DFT results

Within HISS, interstitial C near the interface of nitrided SiO2 on 4H-SiC(11-20) (0.9 Å into the 4H-SiC from interface 2, bonded to 1 O at charge +2, bonded to 1 N + 3 Si at charge -2, Fermi level at the VBM of 4H-SiC, against graphite) (remark: one site in one model; includes a wider rearrangement of the stack; not checked against measurements) is found to have a formation energy, charge state -2 of 11.93 eV.
Within RPBE//rev-vdW-DF2, CH3O adsorbed on Rh(111) precovered with 11.9 F per nm² (1.01 nm² cell) (remark: the same calculation in rev-vdW-DF2 missed its lab check on clean surfaces) is found to have a formation energy relative to CH4(g), H2O(g) and H2(g) of 2.04 eV and an adsorption energy penalty vs. the clean surface (positive = weaker binding) of 0.37 eV.
COOH on Ru(0001) with 5.9 preadsorbed Cl atoms per nm² (surface cell area 1.02 nm²) was studied in optB88-vdW//rev-vdW-DF2 (remark: the same calculation in rev-vdW-DF2 missed its lab check on clean surfaces), where its formation energy relative to H2O(g), CH4(g) and H2(g) equals 1.18 eV and its adsorption energy penalty vs. the clean surface (positive = weaker binding) equals 0.22 eV.